Calculated properties

compound & symmetry & case & experiment & theory & remark & result \\
\hline
intermetallic CaBi$_{2}$(001) slab & Cmcm & film thickness 6.8 Å & - & AM05 & - & surface energy 0.69 J/m2 \\
PbSnGe$_{6}$Te$_{8}$ & Cm & - & - & r²SCAN & - & hole mass (harmonic mean over directions) 0.218 m_e; energy of mixing from SnGe3Te4 and PbGe3Te4 in the Cm structure 0.390 meV/atom \\
Si$_{7}$C & P$\bar{4}$3m & - & - & GGA-PBEsol & - & lattice constant a 5.162 Å \\
tungsten aluminum nitride WAlN$_{2}$ & P3m1 & (11$\bar{2}$0) surface plane, film thickness 5.9 Å & - & GGA-PBEsol & - & surface energy 1.52 J/m2 \\
alpha-quartz SiO$_{2}$(0001) slab & - & film thickness 9.1 Å & SiO2 (amorphous): electron affinity = 0.9 eV (298 K) & PBE+D3(BJ) & - & electron affinity 4.68 eV \\
magnesium cadmium gallium oxide MgCdGa$_{4}$O$_{8}$ & F$\bar{4}$3m & v$_{\mathrm{O}}^{0}$ defect (next to 1 Cd and 3 Ga), pure-element reservoirs, 28-atom supercell & - & GGA-PBEsol & - & formation energy 3.74 eV \\
Al$_{2}$PAs(11$\bar{2}$0) slab & R3m & film thickness 15.8 Å & - & GGA-PBE & doubtful: it includes the strain energy of another functional's geometry & surface energy 0.81 J/m2 \\
intermetallic Nb$_{2}$W$_{3}$(110) slab & C2/m & film thickness 12.8 Å & - & GGA-PBEsol & - & surface energy 3.42 J/m2 \\
Al$_{3}$PAsSb & Cm & - & - & GGA-PBEsol & - & lattice constant a 13.51 Å; lattice constant b 4.075 Å; lattice constant c 5.754 Å \\
ScSbSeTe$_{2}$ & R3m & ultrathin sheet, 1 layer thick & - & r²SCAN+D3(BJ) & doubtful & ionization potential 5.25 eV \\
L10 NiCo(110) slab & - & film thickness 8.6 Å & - & LDA & doubtful: it includes the strain energy of another functional's geometry & surface energy 3.09 J/m2 \\
intermetallic Co$_{2}$CuAg & P$\bar{6}$m2 & - & - & GGA-PBEsol & - & density of states within about 0.4 eV of the Fermi level 1.072 states/eV per atom; spin polarisation near the Fermi level -68.86 %; largest spin moment on one atom 1.787 μB \\
Sc2AlInO6 & Cm & - & - & GGA-PBE & - & volume 11.9 Å³/atom \\
intermetallic RuCuAl$_{4}$(101) slab & P4/mmm & film thickness 6.7 Å & - & LDA & doubtful & density of states within about 0.2 eV of the Fermi level 0.532 states/eV per atom \\
Ta$_{2}$AsP(010) slab & Imm2 & film thickness 5.1 Å & - & GGA-PBEsol & - & mean distance to the nearest neighbour 2.509 Å; distance between the film's outermost nuclei 3.383 Å; shortest distance between two atoms 2.448 Å \\
orthorhombic perovskite AlScO$_{3}$ & - & Y$_{\mathrm{Sc}}$ defect, 1 of 8 replaced & - & GGA-PBE & doubtful: it includes the strain energy of another functional's geometry & substitution energy 0.04 eV \\